compound; system; theory; remark; result
bare AlN(10-10) surface; ordered monolayer of the thiol C11H25NS (R-SH → RS* + H*, R = 11-aminoundecyl, H* on a surface anion), surface density 2.59 molecules per nm², 2 in each cell; rev-vdW-DF2; "this kind of calculation missed its lab check; such changes were mostly too negative"; work function change upon coating (vacuum level shift, no band bending) -1.44 eV
bare TiN(100) surface; ordered monolayer of the phosphonic acid C12H24F3O3P (R-PO(OH)2 → RPO3H* + ½ H2, R = 12,12,12-trifluorododecyl), surface density 3.2 molecules per nm², 2 in each cell; r2SCAN+rVV10 on rev-vdW-DF2 geometries; "this kind of calculation missed its lab check; such changes were mostly too negative"; work function change upon coating 1.62 eV
pristine (0001) surface of hexagonal La2O3; ordered monolayer of the thiol C18H38S (R-SH → RS* + H*, R = octadecyl, H* on a surface anion), surface density 3.74 molecules per nm², 2 in each cell; optB88-vdW on rev-vdW-DF2 geometries; "this kind of calculation missed its lab check; such changes were mostly too negative; includes a rearrangement of the surface"; work function change upon coating (vacuum level shift, no band bending) -0.44 eV
bare (111)-oriented silver surface; ordered monolayer of the carboxylic acid C11H5F17O2 (R-COOH → RCOO* + ½ H2, R = 1H,1H,2H,2H-perfluorodecyl), surface density 2.78 molecules per nm², 1 in each cell; rev-vdW-DF2; "this kind of calculation missed its lab check; such changes were mostly too negative"; work function change upon coating 1.25 eV
bare RuAl(110) surface; ordered monolayer of the phosphonic acid C6H7O3P (R-PO(OH)2 → RPO3* + H2, R = phenyl), surface density 3.19 molecules per nm², 2 in each cell; BEEF-vdW on rev-vdW-DF2 geometries; "this kind of calculation missed its lab check; r2SCAN+rVV10's magnetism here may be an artefact; such changes were mostly too negative; the molecules pull a cation off the surface, and may etch it"; work function change upon coating -1.45 eV
bare rutile TiO2(110); ordered monolayer of the carboxylic acid C8H8O2 (R-COOH → RCOO* + H*, R = benzyl, H* on a surface anion), surface density 5.23 molecules per nm², 2 in each cell; optB88-vdW on rev-vdW-DF2 geometries; "this kind of calculation missed its lab check; sensitive to the slab's thickness; such changes were mostly too negative; not every molecule is bonded to the surface; protons moved, so the layer isn't quite the equation's product"; work function change upon coating (vacuum level shift, no band bending) -1.86 eV
bare (111)-oriented rhodium surface; ordered monolayer of the carboxylic acid C12H24O3 (R-COOH → RCOO* + ½ H2, R = 11-hydroxyundecyl), surface density 5.36 molecules per nm², 1 in each cell; rev-vdW-DF2; "this kind of calculation missed its lab check; such changes were mostly too negative"; work function change upon coating -2.11 eV
bare WC(0001), ending in W; ordered monolayer of the phosphonic acid C8H19O3P (R-PO(OH)2 → RPO3H* + ½ H2, R = octyl), 3.9 molecules per nm², 2 per cell; r2SCAN+rVV10 on rev-vdW-DF2 geometries; "this kind of calculation missed its lab check; such changes were mostly too negative"; work function change upon coating -2.85 eV
bare Au(111); ordered monolayer of the alcohol C4H10O (R-OH → RO* + ½ H2, R = butyl), 5.49 molecules per nm², 2 per cell; r2SCAN+rVV10 on rev-vdW-DF2 geometries; "this kind of calculation missed its lab check; such changes were mostly too negative; without the herringbone reconstruction"; work function change upon coating -0.55 eV
bare (111)-oriented iridium surface; ordered monolayer of the alcohol C18H38O (R-OH → RO* + ½ H2, R = octadecyl), surface density 5.24 molecules per nm², 1 in each cell; BEEF-vdW on rev-vdW-DF2 geometries; "this kind of calculation missed its lab check; such changes were mostly too negative"; work function change upon coating -1.02 eV
bare NiAl(110) surface; ordered monolayer of the amine C4H11N (R-NH2 → RNH2*, R = butyl), surface density 4.33 molecules per nm², 1 in each cell; rev-vdW-DF2; "this kind of calculation missed its lab check; such changes were mostly too negative"; work function change upon coating -2.89 eV
Al2O3(1-102) (α phase, clean surface); ordered monolayer of the sulfonic acid C4H10O3S (R-SO3H → RSO3* + H*, R = butyl, H* on a surface anion), surface density 2.74 molecules per nm², 2 in each cell; r2SCAN+rVV10 on rev-vdW-DF2 geometries; "this kind of calculation missed its lab check; such changes were mostly too negative"; work function change upon coating (vacuum level shift, no band bending) -0.30 eV
4H-SiC(0001), with one OH on each top Si atom; ordered monolayer of the aminosilane C10H16F9NSi (O-H* + R-SiMe2(NMe2) → O-SiMe2R* + HNMe2, R = 1H,1H,2H,2H-perfluorohexyl), 2.44 molecules per nm², 1 per cell; BEEF-vdW on rev-vdW-DF2 geometries; "this kind of calculation missed its lab check; on the hexagonally stacked one of this polytype's two terraces; such changes were mostly too negative; the uncoated slab has two close forms, which differ in work function"; work function change upon coating (vacuum level shift, no band bending) 0.94 eV
bare tetragonal SrTiO3(001), SrO-ended; ordered monolayer of the alcohol C12H26O (R-OH → RO* + H*, R = dodecyl, H* on a surface anion), 3.3 molecules per nm², 1 per cell; r2SCAN+rVV10 on rev-vdW-DF2 geometries; "this kind of calculation missed its lab check; such changes were mostly too negative"; work function change upon coating (vacuum level shift, no band bending) 1.39 eV
H-passivated Ge(100)-2×1 surface with H–Ge–Ge–H dimers; ordered monolayer of the alkene C8H3F5 (Ge-H* + R-CH=CH2 → Ge-CH2CH2R*, R = pentafluorophenyl), surface density 3.13 molecules per nm², 2 in each cell; optB88-vdW on rev-vdW-DF2 geometries; "this kind of calculation missed its lab check; such changes were mostly too negative"; work function change upon coating (vacuum level shift, no band bending) 0.59 eV
bare ZrN(100) surface; ordered monolayer of the phosphonic acid C6H7O3P (R-PO(OH)2 → RPO3H* + ½ H2, R = phenyl), surface density 3.82 molecules per nm², 2 in each cell; optB88-vdW on rev-vdW-DF2 geometries; "this kind of calculation missed its lab check; such changes were mostly too negative; noisy by about 0.05 eV"; work function change upon coating 0.03 eV
bare Ru(0001); ordered monolayer of the alkyne C12H5F17 (R-C≡CH → RCC* + ½ H2, R = 1H,1H,2H,2H-perfluorodecyl), 3.17 molecules per nm², 2 per cell; r2SCAN+rVV10 on rev-vdW-DF2 geometries; "this kind of calculation missed its lab check; such changes were mostly too negative"; work function change upon coating 0.33 eV
bare CoSi2(111), ending in a Si-Co-Si trilayer; ordered monolayer of the carboxylic acid C9H18O2 (R-COOH → RCOO* + ½ H2, R = octyl), surface density 3.28 molecules per nm², 2 in each cell; rev-vdW-DF2; "this kind of calculation missed its lab check; such changes were mostly too negative"; work function change upon coating -2.19 eV
bare (110)-oriented molybdenum surface; ordered monolayer of the alcohol C4H10O (R-OH → RO* + ½ H2, R = butyl), surface density 4.09 molecules per nm², 2 in each cell; rev-vdW-DF2; "this kind of calculation missed its lab check; such changes were mostly too negative"; work function change upon coating -1.97 eV
bare wurtzite ZnO(10-10); ordered monolayer of the thiol C7H8S (R-SH → RS* + H*, R = benzyl, H* on a surface anion), 2.98 molecules per nm², 1 per cell; r2SCAN+rVV10 on rev-vdW-DF2 geometries; "this kind of calculation missed its lab check; such changes were mostly too negative"; work function change upon coating (vacuum level shift, no band bending) -1.02 eV
bare (100)-oriented copper surface; ordered monolayer of the carboxylic acid C13H10O2 (R-COOH → RCOO* + ½ H2, R = biphenyl-4-yl), surface density 5.26 molecules per nm², 2 in each cell; r2SCAN+rVV10 on rev-vdW-DF2 geometries; "this kind of calculation missed its lab check; such changes were mostly too negative"; work function change upon coating -1.40 eV
pristine m-ZrO2(001); ordered monolayer of the thiol C10H5F17S (R-SH → RS* + H*, R = 1H,1H,2H,2H-perfluorodecyl, H* on a surface anion), surface density 2.48 molecules per nm², 2 in each cell; BEEF-vdW on rev-vdW-DF2 geometries; "this kind of calculation missed its lab check; such changes were mostly too negative; the surface may rebuild to a lower form; includes a rearrangement of the surface"; work function change upon coating (vacuum level shift, no band bending) 0.44 eV
bare (110)-oriented niobium surface; ordered monolayer of the thiol C18H38S (R-SH → RS* + ½ H2, R = octadecyl), surface density 4.34 molecules per nm², 1 in each cell; rev-vdW-DF2; "this kind of calculation missed its lab check; such changes were mostly too negative"; work function change upon coating -2.13 eV
bare (111)-oriented nickel surface; ordered monolayer of the sulfonic acid C12H26O3S (R-SO3H → RSO3* + ½ H2, R = dodecyl), surface density 4.81 molecules per nm², 1 in each cell; rev-vdW-DF2; "this kind of calculation missed its lab check; such changes were mostly too negative"; work function change upon coating -0.51 eV
α-quartz SiO2(10-10) with 7.6 vicinal silanols per nm²; ordered monolayer of the silanetriol C8H20O3Si (O-H* + R-Si(OH)3 → O-Si(OH)2R* + H2O, R = octyl), surface density 3.82 molecules per nm², 1 in each cell; optB88-vdW on rev-vdW-DF2 geometries; "this kind of calculation missed its lab check; such changes were mostly too negative; the silanes aren't cross-linked"; work function change upon coating (vacuum level shift, no band bending) -0.34 eV
β-Si3N4(0001) substrate with 6.0 OH sites/nm² and 6.0 NH sites/nm²; ordered monolayer of the aminosilane C15H36N2Si (O-H* + R-SiMe2(NMe2) → O-SiMe2R* + HNMe2, R = 11-aminoundecyl), surface density 2 molecules per nm², 1 in each cell; optB88-vdW on rev-vdW-DF2 geometries; "this kind of calculation missed its lab check; such changes were mostly too negative"; work function change upon coating (vacuum level shift, no band bending) -0.61 eV
Si(111), with one OH on each top Si atom; ordered monolayer of the aminosilane C16H37NSi (O-H* + R-SiMe2(NMe2) → O-SiMe2R* + HNMe2, R = dodecyl), surface density 2.61 molecules per nm², 1 in each cell; rev-vdW-DF2; "this kind of calculation missed its lab check; such changes were mostly too negative"; work function change upon coating (vacuum level shift, no band bending) -0.19 eV
bare (111)-oriented aluminum surface; ordered monolayer of the carboxylic acid C13H23F3O2 (R-COOH → RCOO* + ½ H2, R = 12,12,12-trifluorododecyl), surface density 3.63 molecules per nm², 1 in each cell; optB88-vdW on rev-vdW-DF2 geometries; "this kind of calculation missed its lab check; such changes were mostly too negative; noisy by about 0.05 eV; a thicker slab binds a little more weakly"; work function change upon coating -0.32 eV
hydroxylated rutile SnO2(110), with 4.7 terminal OH and 4.7 bridging OH per nm²; ordered monolayer of the aminosilane C16H37NSi (O-H* + R-SiMe2(NMe2) → O-SiMe2R* + HNMe2, R = dodecyl), surface density 2.33 molecules per nm², 1 in each cell; BEEF-vdW on rev-vdW-DF2 geometries; "this kind of calculation missed its lab check; sensitive to the slab's thickness; such changes were mostly too negative"; work function change upon coating (vacuum level shift, no band bending) -0.14 eV
hydroxylated m-HfO2(-111) surface, 2.3 terminal OH groups and 2.3 bridging OH groups per nm²; ordered monolayer of the silanetriol C12H28O3Si (O-H* + R-Si(OH)3 → O-Si(OH)2R* + H2O, R = dodecyl), surface density 4.58 molecules per nm², 2 in each cell; rev-vdW-DF2; "this kind of calculation missed its lab check; such changes were mostly too negative; the silanes aren't cross-linked"; work function change upon coating (vacuum level shift, no band bending) -0.08 eV
bare (0001)-oriented cobalt surface; ordered monolayer of the carboxylic acid C13H23F3O2 (R-COOH → RCOO* + ½ H2, R = 12,12,12-trifluorododecyl), surface density 4.76 molecules per nm², 1 in each cell; rev-vdW-DF2; "this kind of calculation missed its lab check; such changes were mostly too negative"; work function change upon coating -0.03 eV
bare GaN(10-10) surface; ordered monolayer of the sulfonic acid C10H5F17O3S (R-SO3H → RSO3* + H*, R = 1H,1H,2H,2H-perfluorodecyl, H* on a surface anion), surface density 3.04 molecules per nm², 1 in each cell; rev-vdW-DF2; "this kind of calculation missed its lab check; such changes were mostly too negative"; work function change upon coating (vacuum level shift, no band bending) 0.36 eV